First-principles data

HSE06-D3(BJ)//r2SCAN+rVV10 with a ωB97M-V cluster correction predicts that the etch step (*O)3Si(CH3) + CF3(g) → (*O)3Si(CH2•) + CHF3(g) (CF3• taking H) on α-cristobalite SiO2(101) slab terminated by 4.9 single Si–OH groups per nm² of surface (periodic slab with a lateral area of 1.63 nm²) (remark: not checked against measurements) has an E_ads of the reactant (negative if bound) of -0.20 eV, a relative energy of the separated products (separated reactants = 0) of -0.16 eV, a reaction energy before product desorption (relative to isolated reactants) of -0.41 eV and an energy required to desorb the volatile reaction product of 0.25 eV.